Computed values

When BaCaZrSnO6 [F-43m] is calculated with DFT-r2SCAN, the formation energy per atom is -3.0 eV per atom.
We ran r²SCAN+rVV10 on Ca2Bi3 [Immm] and found that its formation energy per atom is -0.7 eV per atom.
We ran DFT-r2SCAN on VW [Cmmm] and found that its formation energy per atom is -0.1 eV per atom.
We ran DFT-r2SCAN on TlAlSiO4 [Pnma] and found that its formation energy per atom is -2.7 eV per atom.
When Sr3SbAs2 [P-62m] is calculated with r²SCAN+rVV10, the formation energy per atom is -1.2 eV per atom.
We ran DFT-r2SCAN on neodymium gallium garnet (Nd3Ga5O12) and found that its formation energy per atom is -2.7 eV per atom.
We ran DFT-r2SCAN on Y3Ru4Ga4 [Immm] and found that its formation energy per atom is -0.5 eV per atom.
When SrPtAs [P-6m2] is calculated with DFT-r2SCAN, the formation energy per atom is -1.2 eV per atom.